{"compound": "UBr2Cl", "space_group": "Cmcm", "method": "r2SCAN+rVV10", "mean electron effective mass [m_e]": 0.63}
{"compound": "Ti3Ta", "space_group": "Cmcm", "method": "r2SCAN", "field gradient Vzz (Ta) [×10²¹ V/m²]": 7.34, "field gradient's asymmetry (Ta)": 0.99, "quadrupole coupling size (Ta) [MHz]": 563, "highest NQR line (Ta) [MHz]": 108}
{"compound": "NbMoIrPt", "space_group": "Pmmm", "system": "Ir-193 Mossbauer data", "method": "r2SCAN", "isomer shift against Ir metal (Ir) [mm/s]": 0.86}
{"compound": "LaFeSi2", "space_group": "Pnma", "method": "r2SCAN", "field gradient Vzz (La) [×10²¹ V/m²]": -2.82, "field gradient's asymmetry (La)": 0.57, "quadrupole coupling size (La) [MHz]": 14.0, "highest NQR line (La) [MHz]": 2.91, "field gradient Vzz (Fe) [×10²¹ V/m²]": -5.07, "field gradient's asymmetry (Fe)": 0.01}
{"compound": "NbWMo4", "space_group": "C2/m", "method": "r2SCAN", "absorption of a small sphere in water (400 to 700 nm) [μm²/μm³]": 9.6, "absorption of a small sphere in water (700 to 1350 nm) [μm²/μm³]": 4.2}
{"compound": "Ca5PdZn4", "space_group": "P4/mmm", "method": "r2SCAN", "colour CIELAB (L*)": 78, "colour CIELAB (a*)": 10, "colour CIELAB (b*)": 3, "colour CIELAB (C*)": 10}
{"compound": "Y2PtSn2", "space_group": "C2/m", "method": "r2SCAN", "volume [Å³/atom]": 24.3}
{"compound": "Rb2Hg3Te2", "space_group": "C2/m", "method": "r2SCAN+rVV10", "nearest neighbours (Hg–Hg) [Å]": 2.75, "nearest neighbours (Hg–Te) [Å]": 3.06, "nearest neighbours (Rb–Hg) [Å]": 3.58}
{"compound": "CaPd2PtB", "space_group": "P4mm", "method": "r2SCAN", "mean Bader charge (Ca) [e]": 1.42, "mean Bader charge (Pd) [e]": -0.34, "mean Bader charge (Pt) [e]": -0.96, "mean Bader charge (B) [e]": 0.22}
{"compound": "SrV6O11", "space_group": "Cc", "method": "r2SCAN+U", "hole mass (along a) [m_e]": 3.9, "hole mass (along b) [m_e]": 18, "hole mass (along c) [m_e]": 32}
{"compound": "PdPtCuIn", "space_group": "I-4m2", "method": "r2SCAN", "colour CIELAB (L*)": 80, "colour CIELAB (a*)": 1, "colour CIELAB (b*)": 3, "colour CIELAB (C*)": 3}
{"compound": "C30H22F10N2O4", "space_group": "P-1", "method": "r2SCAN+rVV10 shifted to the HSE06 gap", "onset of direct absorption at 1 per μm [eV]": 3.56, "computed onset above band gap [eV]": 0.01, "onset of direct absorption at 10 per μm [eV]": 3.57, "direct absorption at 589 nm [per μm]": 0.00, "efficiency of an ideal solar cell 0.5 μm thick by direct absorption [%]": 1.0}
{"compound": "Rb3Ho2BiS6", "space_group": "C2/m", "method": "r2SCAN+rVV10", "mean Bader charge (Rb) [e]": 0.80, "mean Bader charge (Ho) [e]": 1.97, "mean Bader charge (Bi) [e]": 1.39, "mean Bader charge (S) [e]": -1.29}
{"compound": "Sc6GaBi2", "space_group": "P-62m", "method": "r2SCAN", "wavelength (dip in reflectance) [nm]": 500, "reflectance (dip in reflectance) [%]": 37}
{"compound": "Hf3Ir2AuAl3", "space_group": "P-62m", "method": "r2SCAN", "quadrupole coupling size (Al) [MHz]": 7.70, "highest NQR line (Al) [MHz]": 2.12}
{"compound": "LiCaIrH6", "space_group": "F-43m", "method": "r2SCAN", "volume [Å³/atom]": 9.5}